| Formula | Space group | Functional | Ni²⁺ ³T_2 absorption band energy [eV] | Ni²⁺ ³A_2 → ³T_1(F) transition energy [eV] | Ni(II) ³T1(P) d–d band energy [eV] |
|---|---|---|---|---|---|
| Mg(IO3)2 | P21 | NEVPT2 | 1.032 | 1.76 | 3.36 |